{"formula": "BN", "sg": "F-43m", "case": "interstitial Al, charge +1, no free-carrier scattering", "xc": "r2SCAN + T-matrix and Boltzmann transport", "remark": "this method missed its lab check on dopants that give free carriers; the defect's scattering is probably a little low", "number density of defects degrading the 300 K lattice thermal conductivity by 10% [cm⁻³]": 1.7e+18, "number density of defects degrading the 300 K lattice thermal conductivity by 50% [cm⁻³]": 2.5e+19}